Computed values

monoclinic Be2Zn2Te3S (Cm, no. 8) by HSE06 (remark: doubtful: it includes the strain energy of another functional's geometry) => mixing enthalpy with respect to Cm BeZnS2 and Cm BeZnTe2 65.11 meV atom⁻¹